formula  space group  case  theory  remark  result
B2AsP  P-4m2  -  QSGW  -  calculated energy gap 1.9 eV
S3 Sc2 Se3 Zr2  Pm, #6  -  HISS  -  mean atomic volume 23 A^3/atom
O1 Se1 Te1  P2_1/m, #11  phosphorus incorporated on the selenium sublattice, 1 in 8  DFT (PBEsol)  doubtful: it includes the strain energy of another functional's geometry  ΔE_sub 1.6 eV
Co1 Ir2 Sc3(010) surface  Cmmm, #65  6.7 Å film  hybrid DFT (HSE06)  -  N(E) within ~0.2 eV of EF 0.372 states/eV per atom; electron spin polarization in an energy window around EF 15.33 %; largest local magnetic moment (spin contribution) 1.846 μ_B
S7 Se1 V1 W3  P3m1, #156  neutral missing sulfur atom (site 6 of 7), 36-atom cell  r2SCAN+D3(BJ)  -  N(E) within ~0.4 eV of EF 0.129 states/eV per atom; electron spin polarization in an energy window around EF -43.00 %; net μ_spin per cell 2.799 μ_B; largest local magnetic moment (spin contribution) 0.929 μ_B
cesium magnesium bromide(10-10) surface  P6_3/mmc, #194  19.6 Å film  MACE-MPA-0 (machine-learned potential)  -  surface energy per unit area 0.1 J m-2
Ag8 In1(100) surface  I4/mmm, #139  17.3 Å film  DFT (PBEsol)  -  surface energy per unit area 1.1 J m-2
Y2Pt3AlGe4  P-4m2  Si substituting for Ge (site 3 of 3), 1 in 16  r2SCAN+SOC  -  N(E) within ~0.4 eV of EF 0.253 states/eV per atom
Al3 Co1 Sn2 Zr3  P31m, #157  neutral cobalt-on-tin antisite, 27-atom cell, from the pure elements  DFT (PBEsol)  -  formation energy E_f 0.1 eV
Co3 Ir1 Ti2  Pmn2_1, #31  -  DFT (LDA)  -  N(E) within ~0.4 eV of EF 0.997 states/eV per atom
Ag2 Ge1 Sn3 Te6  P-1, #2  neutral oxygen in an interstitial position, 36-atom cell, from the pure elements  DFT (PBEsol)  -  formation energy E_f -0.8 eV
ZnAl  P4/mmm  (110) surface, 11.9 Å film  SOGGA  doubtful: it includes the strain energy of another functional's geometry  surface energy per unit area 1.2 J m-2